With PBEsol on HSE06 geometries, we obtain for a N-on-Si antisite defect (NSi) in β-trisilicon tetranitride (spin-1/2 center with charge -2 and roughly C1 symmetry) a N↑ − N↓ summed over all N atoms of 0.91 electrons and a N↑ − N↓ summed over all Si atoms of 0.09 electrons.

With DFT-HSE06, we obtain for a P-for-Si substitution (PSi) in orthorhombic disilicon dinitride oxide (Cmc2$_1$) (spin-1/2 center with charge -2 and roughly C1 symmetry) (remark: this charge is never the stable one) a N↑ − N↓ summed over all N atoms of 0.21 electrons, a N↑ − N↓ summed over all O atoms of 0.09 electrons, a N↑ − N↓ summed over all P atoms of 0.66 electrons and a N↑ − N↓ summed over all Si atoms of 0.04 electrons.